First-principles data

Compound & Space group & Case & Method & Result \\
\hline
CuCo2Nb & Fm-3m & - & r²SCAN & lattice constant a 5.798 Å \\
AgCu3Al2 & P3m1 & - & r²SCAN & lattice constant a 2.750 Å; lattice parameter c 12.59 Å; density 7.099 g/cm3; average nearest-neighbor distance 2.584 Å; minimum interatomic distance 2.541 Å \\
Ag3Pt & P-6m2 & Mg-on-Ag substitution (Mg_Ag) (next to 12 Ag), 16.7% Mg-doped & r²SCAN & lattice constant a 2.859 Å; lattice parameter c 9.418 Å; ⟨dNN⟩ (dopant site, 12-fold coordination) 2.854 Å; ΔV_atom/V_atom 0.564 % \\
AlGaAu2Y & P4/nmm & - & r²SCAN & lattice constant a 4.279 Å; lattice parameter c 10.65 Å \\
elpasolite ErNaRb2F6 & - & Cd-on-Na substitution (Cd_Na), 1/4 substitution & PBEsol & lattice constant a 8.864 Å; ⟨dNN⟩ (dopant site, 6-fold coordination) 2.214 Å; ΔV_atom/V_atom 1.382 % \\
ZnMgSe2 & P1 & Al-on-Zn substitution (Al_Zn) (site 2 of 3), 1/6 substitution & r²SCAN & lattice constant a 4.216 Å; b 6.647 Å; lattice parameter c 10.82 Å; ⟨dNN⟩ (dopant site, 4-fold coordination) 2.453 Å; ΔV_atom/V_atom 1.173 % \\
In2Ni & Fm-3m & - & r²SCAN & lattice constant a 6.165 Å; density 8.173 g/cm3; average nearest-neighbor distance 2.670 Å; mean separation ⟨d⟩ between indium and its 4 closest neighbors 2.670 Å \\
FeRb3O3 & C2/m & In-on-Fe substitution (In_Fe), 1/4 substitution & HSE06 & lattice constant a 7.458 Å; b 11.71 Å; lattice parameter c 6.894 Å; ⟨dNN⟩ (dopant site, 4-fold coordination) 2.072 Å; ΔV_atom/V_atom 2.593 % \\
RhCoZnGa & F-43m & - & r²SCAN & lattice constant a 5.844 Å \\
PtPd4Bi & C2/m & - & r²SCAN & lattice constant a 4.944 Å; b 8.585 Å; lattice parameter c 4.903 Å; density 13.96 g/cm3; average nearest-neighbor distance 2.828 Å; conventional unit-cell parameter β 108.5 degrees \\
Cs2NaTbCl6 & Fm-3m & Se substituting for Cl, 1 in 18 & PBEsol & lattice constant a 10.70 Å; ⟨dNN⟩ (dopant site, 2-fold coordination) 2.711 Å; ΔV_atom/V_atom 0.460 % \\
Al6IrSi2 & P31m & Ag-on-Ir substitution (Ag_Ir), 1/6 substitution & r²SCAN & lattice constant a 6.649 Å; lattice parameter c 3.772 Å; ⟨dNN⟩ (dopant site, 9-fold coordination) 2.657 Å; ΔV_atom/V_atom 0.579 % \\